Calculated properties

* orthorhombic In3O7V [Cmcm]: DD-r2SCANH with spin-orbit coupling excess of the least direct gap over the band gap by DD-r2SCANH 0.13 eV
* Al2CO [R-3m]: Boltzmann equation in r2SCAN share of the lattice thermal conductivity that is tunnelling between modes at 300 K by the Boltzmann equation in r2SCAN 2.80 %, ratio of the best direction's lattice thermal conductivity to the worst's at 300 K by the Boltzmann equation in r2SCAN 1.24, lattice thermal conductivity in its worst direction at 300 K by the Boltzmann equation in r2SCAN 14.71 W/(m K), mean width of the phonons, as a share of their frequency, at 300 K by the Boltzmann equation in r2SCAN 1.44 %, mean lattice thermal conductivity in r2SCAN at 300 K 15.89 W/(m K)
* Pd3Bi2S2 [I213]: r2SCAN+rVV10 density 9.17 g/cm³, energy above competing phases 0 meV/atom, cohesive energy 3.89 eV/atom, states at Fermi level 0.22 per eV per atom
* cubic CuGaMn4S8 [F-43m]: Boltzmann equation in r2SCAN (remark: without scattering by electrons or spins; metallic, and in good metals electrons carry most of the heat; the lattice part leaves out scattering by electrons, so may be too high) ratio of the best direction's lattice thermal conductivity to the worst's at 300 K by the Boltzmann equation in r2SCAN 1.00, lattice thermal conductivity in its worst direction at 300 K by the Boltzmann equation in r2SCAN 6.01 W/(m K), mean lattice thermal conductivity in r2SCAN at 300 K 6 W/(m K)
* orthorhombic CdMg2Se5Zn2 [Imm2]: HSEsol (remark: without LO-TO splitting) top optical phonon 311 cm⁻¹
* Ti2V4O9 [P-3c1]: r2SCAN+U free path beyond which half of the heat is carried at 300 K by the Boltzmann equation in r2SCAN+U 69.7 nm, share of the heat-carrying phonons' scattering that is by four-phonon collisions at 300 K by the Boltzmann equation in r2SCAN+U 3.0 %
* trigonal In2O9Sc4 [P-3c1]: DFT (r2SCAN) static permittivity 16
* monoclinic CuOSbSe2Sr [P2_1/m]: r2SCAN+rVV10 net moment 0.0 μB per atom